DFT results

* bare W(110), Cl atom (bonded to B, and to W of the surface; one of 3 alike) of intact adsorbed BCl3, coverage 0.88 per nm²: r2SCAN+rVV10 (remark: at best metastable, as a reacted form is lower) bond length Cl-B 1.89 Å, bond length Cl-W (to the surface) 2.54 Å, height above the adsorbate-free surface's top heavy atom 2.6 Å
* polar o-HfO2 with 6.25% of the cations replaced by Ti, (001) film at -2% biaxial strain, one quasi-random Hf30Ti2O64 cell: DFT (LDA) (remark: not checked against measurements) lattice constant a 5.067 Å, lattice constant b 4.859 Å, lattice constant c 5.053 Å
* atomic oxygen incorporated interstitially just below the (111)-oriented Rh surface, 1.8 O atoms/nm², most stable site up to 2.15 Å deep: rev-vdW-DF2 vibrational frequency of O in the fixed host (lowest of three modes) 510 cm⁻¹, vibrational frequency of O in the fixed host (middle of three modes) 510 cm⁻¹, vibrational frequency of O in the fixed host (highest of three modes) 634 cm⁻¹
* adsorbed CH3OH on Al-terminated Al3Ti(110): rev-vdW-DF2 zero-point energy change on adsorption 0.04 eV, net Bader charge on the adsorbate -0.13 e, work function change on adsorption (one adsorbate per 1.4 nm²) -0.54 eV, highest harmonic wavenumber of the adsorbate 3397 cm-1
* Zr2Al2O7 (amorphous), one He atom, at one cell's bottleneck, in a ring of 1 Al, 3 Zr and 4 O atoms, centred 1.63 Å from the nearest atom of the undisturbed glass, closest contact He to O 1.90 Å: r2SCAN+rVV10 (remark: a learned potential made the glass) length of the hop over the barrier 2.5 Å, largest net move of an atom of the glass in the hop over the barrier 0.5 Å, barrier of that single hop from its shallower side (at coarser settings) 0.45 eV, barrier of that single hop from its deeper side (at coarser settings) 0.74 eV
* layered hexagonal (held flat) GaN with Zn on 16.7% of the cation sites and Ti on 16.7% of the cation sites, stress-free, one quasi-random Ga32Zn8Ti8N48 cell: DFT-r2SCAN (remark: not checked against measurements) lattice constant a 3.347 Å, lattice constant c 4.642 Å
* one Cl atom replacing one Al atom 5.7 Å under the Al-terminated (100) face of NiAl: BEEF-vdW on rescaled rev-vdW-DF2 geometries (remark: the same calculation in rev-vdW-DF2 missed its lab check on pure metals; the clean slab may be magnetic) substitution energy (Cl taken from gaseous HCl minus ½ H2, Al returned to solid Al) 4.70 eV
* amorphous Si3N4 with 4.3 NH2 and 4.3 NH per nm², MoO2Cl2 adsorbed on a full inhibitor layer of CF3COOH (bound by CF3COOH + NH2* → C2O2F3* + NH3; 3.4 per nm²), 1.16 nm² cell, gas at 10 Pa: transition-state theory on r2SCAN+rVV10 (remark: not checked against measurements; one patch of a glass that a learned potential made; the slab has a lower form; with estimated vibrations) log10 of the equilibrium fractional coverage by the intact molecule, ignoring reactions (400 °C) -7.5
* isolated slab with 3 metal-atom layers built from bulk ferroelectric Pca21 ZrO2 in the (010) orientation, polar axis c, bare: r2SCAN+rVV10 (remark: the same calculation in HSE06 missed its lab check; it may have no barrier to the lower form; only metastable; the k-mesh can miss a band edge) ionisation energy (from the bulk band edge, face with the higher vacuum level) 7.79 eV, ionisation energy (from the bulk band edge, face with the lower vacuum level) 7.47 eV
* reaction Ru(C2H5)Cp(CO)* → RuCp(CO)* + C2H5* on Ru(10-15): harmonic transition-state theory on r2SCAN+rVV10//rev-vdW-DF2 (remark: the same calculation in rev-vdW-DF2 missed its lab check on barriers; the barrier may be far too high, as the path may not begin at the reactant's lowest pose) log10 of the forward rate constant in s⁻¹ (200 °C) 5.7, log10 of the forward rate constant in s⁻¹ (300 °C) 7.1, log10 of the forward rate constant in s⁻¹ (400 °C) 8.1, log10 of the backward rate constant in s⁻¹ (300 °C, per site at unit coverages) 0.4
* gas-phase ion-pair formation e⁻ + TaO(OMe)3 → TaO(OMe)2⁺ + OCH3⁻ + e⁻: r2SCAN-D4//ωB97X-D3(BJ) (remark: not checked against measurements) thermochemical threshold energy at 0 K 10.61 eV
* ZnO, sodium substituting for zinc, charge -1, no free-carrier scattering, 1e20 defects/cm³, 300 K, relaxation-time approximation: PBEsol (partly with r2SCAN force constants) + T-matrix and Boltzmann transport (remark: the same calculation in r2SCAN missed its lab check on dopants that give free carriers; the defect's scattering is probably a little low) phonon frequency (below which 50% of the heat is carried) 1.9 THz, phonon mean free path (below which 50% of the heat is carried) 130 nm